{"formula": "Si(100)(2×1) with OH–Si–Si–H dimers all oriented the same way in the row, after F replaces 3.4 OH/nm²", "case": "recoil ejection of F from the surface, outermost F atom with 1 F-Si bond to the surface, 6.816 eV recoil along the outward surface normal, 1.18 nm² cell, 0 K, single trajectory", "xc": "r2SCAN molecular dynamics", "spin moment inside the atomic spheres of the fluorine at 6.76 fs [Bohr magnetons]": 0.00, "spin moment inside the atomic spheres of the fluorine at 14.86 fs [Bohr magnetons]": 0.00, "spin moment inside the atomic spheres of the fluorine at 23.86 fs [Bohr magnetons]": 0.00, "spin moment inside the atomic spheres of the fluorine at 35.86 fs [Bohr magnetons]": 0.46, "spin moment inside the atomic spheres of the fluorine at 50.86 fs [Bohr magnetons]": 0.54, "spin moment inside the atomic spheres of the fluorine at 67.36 fs [Bohr magnetons]": 0.56}